With DSH, we obtain for CdI2-type SiS2 (under biaxial strain of +1.5% in the (0001) plane) a calculated minimum direct band gap of 3.257 eV. With PET-OMat-S (machine-learned potential), we obtain for Sc3RhZn2 (P4/mmm) a volume of 18.1 A^3/atom. Calculations on TiMoSi2 (Pmm2) with PET-OMAD-S (machine-learned potential) yield an incompressibility of 172 GPa. With DFT-LDA, we obtain for InAl2NAs2 (Cm) a DOS within ~0.2 eV of E_F of 0.080 states/eV per atom. With GGA-PBEsol, we obtain for Hf2Ti3ZrN6 (P-3m1) a C33 of 475.4 GPa, a C44 of 215.3 GPa, an isotropic Poisson ratio (VRH) of 0.234, a longitudinal wave velocity of the polycrystalline aggregate of 7.607 km/s, a S-wave velocity of the polycrystalline material of 4.480 km/s and a Debye temperature from elastic constants of 676.0 K. Calculations on PdNiSn4 (P4/mmm) (at a pressure of 4 GPa) with DFT-LDA yield a DOS within ~0.2 eV of E_F of 0.399 states/eV per atom. Calculations on ordered Na0.5Li0.5BeP (P-3m1) with PET-OMat-S (machine-learned potential) yield a C44 of 21.68 GPa, an isotropic Poisson ratio (VRH) of 0.201, a longitudinal wave velocity of the polycrystalline aggregate of 7.481 km/s, a S-wave velocity of the polycrystalline material of 4.575 km/s and a Debye temperature from elastic constants of 602.7 K. Calculations on Zr2CrN (R-3m) with r²SCAN yield a DOS within ~0.2 eV of E_F of 0.587 states/eV per atom, a ⟨v_F⟩ of 3.578 10⁵ m/s, a spin polarisation of the electronic states near the Fermi level of 16.00 % and a maximum spin magnetic moment on a single atom of 4.013 μ_B.